β-Sr2GeN2 was studied in r2SCAN, where its absolute ratio of negative- to positive-Grüneisen mode contributions to thermal expansion at room temperature, calculated with r²SCAN equals 1 % and its mean linear thermal expansion coefficient at room temperature within the full quasi-harmonic approximation (r2SCAN) equals 14.0 ×10⁻⁶ K⁻¹.